{"compound": "MgCuP", "space_group": "P6_3/mmc, No. 194", "method": "r2SCAN+SOC", "electronic DOS in a window of about ±0.4 eV centered on the Fermi energy [states/eV per atom]": 0.088}
{"compound": "Mg4Ni3Cu", "space_group": "C2/m, No. 12", "method": "HSE06", "electronic DOS in a window of about ±0.4 eV centered on the Fermi energy [states/eV per atom]": 0.385}